DFT results

crystal	space group	system	functional	remark	result	measured
VTiHf4	Amm2, orthorhombic	-	DFT-LDA	-	density of electronic states g(E) within roughly 0.2 eV on either side of the Fermi level 1.702 states/eV per atom; spin polarization ratio near the Fermi energy -18.10 %; largest atomic spin magnetic moment 1.128 μB	-
Nb3HfCN2	Imm2, orthorhombic	-	r2SCAN meta-GGA	-	density of electronic states g(E) within roughly 0.2 eV on either side of the Fermi level 0.419 states/eV per atom	-
RuRhNiCo	Cmm2	-	r2SCAN-L	-	density of electronic states g(E) within roughly 0.2 eV on either side of the Fermi level 1.534 states/eV per atom; average Fermi velocity 2.879 10⁵ m/s; spin polarization ratio near the Fermi energy -28.01 %; largest atomic spin magnetic moment 1.864 μB	-
PuSi	Fm-3m	-	DFT-LDA	not the ground state	density of electronic states g(E) within roughly 0.2 eV on either side of the Fermi level 4.298 states/eV per atom; average Fermi velocity 1.004 10⁵ m/s; spin polarization ratio near the Fermi energy 71.63 %; largest atomic spin magnetic moment 4.556 μB	-
RhYC	P42/mmc, tetragonal	-	DFT-LDA	-	density of electronic states g(E) within roughly 0.2 eV on either side of the Fermi level 0.503 states/eV per atom	-
Zr4CN3	Cmmm, orthorhombic	-	r2SCAN meta-GGA	-	density of electronic states g(E) within roughly 0.2 eV on either side of the Fermi level 0.287 states/eV per atom	-
Ga4BAs4Sb	R3m, rhombohedral	using the Ga4BP4Sb cell parameters	vdW-DF2	-	density of electronic states g(E) within roughly 0.2 eV on either side of the Fermi level 0.063 states/eV per atom	-
Fe2Pd3Pt2Ni	Pmm2	-	DFT-LDA	doubtful	density of electronic states g(E) within roughly 0.2 eV on either side of the Fermi level 0.996 states/eV per atom	-
Nb3TaAsP3	Cm, monoclinic	pressurized to 5 GPa	r2SCAN meta-GGA	-	density of electronic states g(E) within roughly 0.2 eV on either side of the Fermi level 0.120 states/eV per atom	-
1T-niobium disulfide	-	-	mBEEF	-	density of electronic states g(E) within roughly 0.2 eV on either side of the Fermi level 0.600 states/eV per atom; average Fermi velocity 4.494 10⁵ m/s	-
AlB2-type titanium diboride	P6/mmm, hexagonal	+3.6% axial strain in the [11-20] direction	v2-sregTM	-	density of electronic states g(E) within roughly 0.2 eV on either side of the Fermi level 0.134 states/eV per atom	-
CoPt3	Pm-3m	+2% biaxial strain in the (110) plane, other dimensions held	DFT (PBEsol)	-	density of electronic states g(E) within roughly 0.2 eV on either side of the Fermi level 1.436 states/eV per atom; average Fermi velocity 3.109 10⁵ m/s; spin polarization ratio near the Fermi energy -44.59 %; largest atomic spin magnetic moment 2.098 μB; mean in-plane stress σ∥ (positive = tensile) 10.96 GPa	unstrained CoPt3 (L1_2 ordered, Pm-3m): ordered moment 1.64 μB (for Co, bulk, chemically ordered, polarized neutron scattering)
AuCuIn2O2Se2	P-4m2	-	r2SCAN meta-GGA	-	density of electronic states g(E) within roughly 0.2 eV on either side of the Fermi level 0.192 states/eV per atom	-
Al3MgSr2	Cm, monoclinic	-	GAM	-	density of electronic states g(E) within roughly 0.2 eV on either side of the Fermi level 0.511 states/eV per atom	-
Au4Pt4Zr	I4/mmm, tetragonal	shear strain of +2.25% between the [100] and [001] directions	WC	-	density of electronic states g(E) within roughly 0.2 eV on either side of the Fermi level 0.281 states/eV per atom	-
Ir8Ru	I4/mmm, tetragonal	-	MGGAC	-	density of electronic states g(E) within roughly 0.2 eV on either side of the Fermi level 0.799 states/eV per atom	-